r²SCAN gives NdZnAl in P-62m (remark: doubtful) a density of states within about 0.2 eV of the Fermi level of 1.072 states/eV per atom.